Simulation summary

- rutile TiO2 in P4_2/mnm, Ta_Ti center, charge 0, spin 1/2, about C2v symmetry, nucleus: Ti with 6 O at 1.86 to 2.03 Å, 2.86 Å from the atom with the most spin, the lower in isotropic coupling's size of 2 such: PBEsol on HSE06 geometries (remark: hardly checked against measurements for such a metal; the defect's images may have set the spin's place; much of the isotropic part may be the PAW potential's error; the orbital term is left out, and may be large) A_iso(⁴⁷Ti) 3.57 MHz